1. Ca₂YAu₃ in Cmcm: r2SCAN+rVV10 net magnetization 0.00 μB/atom
2. Sr4CaO5 in R-3m: PBE0 net magnetization 0.00 μB/atom
3. huntite-type HoAl₃(BO₃)₄: HSE06 hybrid DFT (remark: 4f moments left out) net magnetization 0.00 μB/atom
4. Mg₇Au₂In in I4/mmm: r2SCAN+rVV10 net magnetization 0.00 μB/atom